Calculated properties

Task: estimate the hybrid DFT (HSE06) result for the complex formed by Y at the Ge position and N at the O position in alpha-quartz germanium dioxide [P3_121, #152] (charge-state-specific ground-state geometry) (remark: the pair may not be bound; its two charges lie on unlike sites or axes; not checked against measurements).
Answer: charge-state transition level (0/−) referenced to the VBM 3.53 eV, shift per unit pressure of the (0/-1) defect level measured from the valence band edge, E_T − E_V 23 meV/GPa and pressure coefficient of the (0/-1) transition level relative to the conduction band, as depth below the CBM 33 meV/GPa

Task: estimate the TASK result for V_O near the a-SiO2/a-InGaZnO4 interface (in the amorphous InGaZnO4, 6.4 Å away from interface 1) (remark: one site in one model; one charge is only metastable; the defect moves or rebonds away from this site; a lower structure may be missing; the same calculation in HSE06 missed its lab check).
Answer: E_t − E_v (+2/+1), a-InGaZnO4 3.56 eV

Task: estimate the r²SCAN+rVV10 result for the reaction O-AlMe(OiPr)* + NH2 → O-AlMe(OCMe2)* + NH3 (hydrogen abstraction by a radical; following O-H* + AlMe2(OiPr) → O-AlMe(OiPr)* + CH4; the grafted Al is bonded to one O and one OH of the surface) on α-cristobalite SiO2(101) slab with 4.9 single Si–OH groups per square nanometer of surface (simulation box cross-sectional area: 1.63 nm2) (remark: no other adsorption site was searched).
Answer: zero-point energy correction to the adsorption energy before reaction 0.12 eV

Q: What does LAK on r²SCAN geometries give for an O atom (bonded to 3 In; 2.99 Å from the defect) at interstitial H (charge -1; as a hydroxyl; nearest metals In at 2.4 Å, Zn at 2.5 Å, Zn at 2.5 Å, In at 2.6 Å and Zn at 3.4 Å) in a-InZnO (In:Zn = 1:2) (remark: such values missed their lab check; a learned potential made the glass; it may ionize in a larger cell; metals trap two of the electrons, and in HSE06 such forms are almost never as stable as charge +1)?
A: The oxygen-17 quadrupolar coupling C_Q is 4.83 MHz.

Q: What does PBEsol on r²SCAN geometries give for Rh hopping between interstitial positions in orthorhombic iridium monosilicide (IrSi) [Pnma, #62] (short axis b, intermediate axis a, long axis c) (remark: not checked against measurements)?
A: The migration barrier E_m (∥ [010]) is 1.53 eV, the migration energy for three-dimensional diffusion is 2.51 eV, the formation energy of the highest transition state for Rh migration, referenced to bulk Rh is 3.34 eV, the energy cost of the true interstitial over the most stable form, where it replaces a host atom on its site is 0.00 eV and the diffusion barrier between interstitial sites, excluding paths that rest on a host atom's site is 2.19 eV.

Q: What does r²SCAN with a full core hole give for an O atom (neighbours Ga at 1.85 Å (which has 5 O), Ga at 1.95 Å (6 O), In at 2.16 Å (5 O)) in In-Ga-Zn oxide (amorphous, 3:1:1 metal atomic ratio) (defect-free, melt-quenched sample 8, broadened by 1 eV, energy scale aligned to the experimental peak of ZnO) (remark: such values missed their lab check; a learned potential made the glass)?
A: The oxygen K-edge photoabsorption onset (defined by σ reaching 0.25 Mb) is 532.02 eV, the O K-edge XAS centroid (528–548 eV) is 538.66 eV, the O K-edge XANES peak energy (peak 1 of 4) is 534.2 eV, the absorption peak position E_peak at the O K edge (peak 2 of 4) is 536.7 eV, the energy of the 3rd of 4 peaks in the O K-edge XAS spectrum is 539.7 eV and the O K-edge XAS peak position (4th of 4 peaks) is 541.6 eV.

Task: estimate the r²SCAN+rVV10 result for dicobalt hexacarbonyl tert-butylacetylene adsorbed on hydroxylated β-Ga2O3(010), with 5.8 terminal OH and 5.8 bridging OH per nm² (molecular adsorption, coverage 0.73 nm⁻²) (remark: not checked against measurements).
Answer: adsorption energy E_ads (negative = exothermic) -1.02 eV

Q: What does DFT (r2SCAN) give for an O atom (bonded to 3 Ga; 2.91 Å from the defect) at an O vacancy with one H 3.0 Å away (charge -1; as H on metal; the missing O was bonded to 2 Ga and 2 Zn; the metals nearest to the vacant site are Ga at 1.1 Å, Ga at 1.7 Å, Zn at 2.5 Å, Ga at 3.2 Å and Zn at 3.4 Å) in a-GaZnO (Ga:Zn = 2:1) (remark: such values missed their lab check; a learned potential made the glass; metals trap two of the electrons; includes a lasting rearrangement of the glass)?
A: The oxygen-17 quadrupolar coupling C_Q is 4.77 MHz and the η_Q is 0.16.

Task: estimate the DFT (LDA) result for a bilayer of ZrSSe (Se-Zr-S from the bottom) on ZrSSe (S-Zr-Se from the bottom) sliding from AbC AcB to AbC BaC stacking (atomic planes listed from the bottom, A/B/C for anions and a/b/c for cations) (remark: not checked against measurements).
Answer: monolayer 2D elastic constant C11 74.7 N/m and monolayer 2D elastic constant C12 15.0 N/m

Task: estimate the r²SCAN-D4/SMD//B3LYP-D4 result for the aqueous cleavage of the Si-O bond of Si(CH3)(OH)2-OSi(OH)3 (a cluster model of a low-k organosilicate) by OH⁻ with N(CH3)4⁺ (3 further explicit waters, etchant at 1 mol/L, its parts already together, associative path) (remark: this method missed its lab check).
Answer: overall free-energy barrier ΔG‡ (25 °C, largest climb from the reactants or any earlier minimum) 74.1 kJ mol⁻¹ and common logarithm of the transition-state theory (TST) rate per bond per second with 1 molar pre-associated etchant at 25 °C -0.2

Q: What does DD-PBE0 give for amorphous InGaZnO4 (quenching rate = 3 K/ps) with one O atom replaced by F (O site originally coordinated by Ga (1.82 Å), Zn (1.91 Å) and In (2.07 Å), E_F at the CBM, referenced to ½F2 and ½O2) (remark: a learned potential made the glass; not checked against measurements; one site in one model)?
A: The formation energy in charge state +1 is 0.17 eV.

Q: What does RPBE//r²SCAN+rVV10 give for the reaction YCl3(PMe3)* + PMe3(g) → YCl3(PMe3)2* at a top Y atom (originally bonded to 5 O) on (111)-oriented bixbyite Y2O3 with a clean surface (periodic surface cell, 1.94 nm² in area) (remark: not checked against measurements; a state may be metastable)?
A: The reaction energy ΔE for taking up the ligand is 0.52 eV.